* titanium monoboride [P2₁/m]: r²SCAN lattice constant a 3.280 Å, b-axis length 3.048 Å, lattice parameter c 4.539 Å, mass density 4.604 g cm⁻³, mean nearest-neighbour (NN) spacing 2.085 Å, mean separation ⟨d⟩ between titanium and its 7 closest neighbors 2.381 Å [measured: TiB (Pnma): density = 4.5 g/cm³]
* ordered Ga₀.₂Al₀.₈P [I4̄], biaxial ε_∥ = -1.6%, (001) plane: r²SCAN lattice constant a 8.508 Å, lattice parameter c 5.550 Å, mass density 2.748 g cm⁻³, mean nearest-neighbour (NN) spacing 2.354 Å, minimum distance from Ga to its nearest neighbors 2.355 Å, longest Ga–neighbour distance in the first coordination sphere 2.355 Å
* Pt₃Au₂Cu [P3̄m1], -1% uniaxial strain parallel to [11̄00]: r²SCAN lattice constant a 2.769 Å, lattice parameter c 13.82 Å, mass density 18.75 g cm⁻³, mean nearest-neighbour (NN) spacing 2.692 Å, minimum distance from Cu to its nearest neighbors 2.615 Å, longest Cu–neighbour distance in the first coordination sphere 2.798 Å
* Sr₃Ga₂O₆ [I4/mmm]: HSE lattice constant a 3.854 Å, lattice parameter c 20.22 Å, mass density 5.511 g cm⁻³, mean nearest-neighbour (NN) spacing 2.075 Å